Ir2ZrSi, film, in (001) orientation,, about 10 Å thick, orientation given in the ordered crystal's axes, with cobalt in place of the outermost iridium / HSE06 (remark: doubtful) / work function 3.74 eV
TeSe2, point defect Cl_Se in a sheet, sublattice concentration 1/24 / HSE06 (remark: doubtful) / work function 5.36 eV
ZnMg2N2 [I4/mmm, No. 139], (100) slab, 9.4 Å thick layer / GAM / work function 3.24 eV
NiVGe [Pnma, No. 62], (001) slab, 7.0 Å thick layer / HSE06 / work function 4.48 eV